Simulation summary

HSE06 hybrid DFT predicts that Cu3In3SiSe8 (No. 81) has a calculated band gap of 1.43 eV. HSE06 hybrid DFT gives the silver manganese fluoride Ag2MnF6 (No. 12) a calculated band gap of 2.80 eV. HSE06 hybrid DFT gives NaIn2F7 (Cmmm) a calculated band gap of 6.04 eV. r2SCAN meta-GGA gives the strontium platinum copper germanide SrPtCuGe2 (No. 119) a calculated band gap of 0.00 eV. HSE06 hybrid DFT predicts that ZnCr2(PO4)2 (No. 15) has a calculated band gap of 3.41 eV. r2SCAN+rVV10 predicts that C5H11NO (P21/c) has a calculated band gap of 5.51 eV. HSE06 hybrid DFT gives zirconium nitride fluoride (No. 166) a calculated band gap of 3.19 eV. HSE06 hybrid DFT predicts that BaTc(PO4)2 (No. 12) has a calculated band gap of 3.37 eV.